{"compound": "La2Rh2Au", "space_group": "Cmmm", "system": "(110) surface, 11.4 Å film", "method": "HSE06", "remark": "doubtful: it includes the strain energy of another functional's geometry", "surface energy [J/m2]": 1.10}
{"compound": "Co2PdNi6", "space_group": "C2/m", "system": "(001) surface, 21.3 Å film", "method": "LDA", "remark": "doubtful: it includes the strain energy of another functional's geometry", "surface energy [J/m2]": 3.56}